Calculated properties

| crystal | case | method | Ag displacement from the ideal lattice site, charge state +1 [Å] |
|---|---|---|---|
| monoclinic ZrO2 | Ag_Zr center | HSE | 0.64 |